First-principles data

1. palladium vanadium sulfide (Pd3V2S8) in P-3m1: r2SCAN + SOC (remark: The undoped crystal's own electrons and holes change the coefficient by 10 μV/K or more up to 10¹⁹ per cm³ at 900 K, and the second set's often at heavier doping and lower temperature too. Those values hang on the gap, and on giving electrons and holes the same relaxation time. r2SCAN usually makes a gap too narrow. HSE06 gives these bands a gap of 1.71 eV) S (undoped, 600 K) -321 uV/K, S (undoped, 900 K) -227 uV/K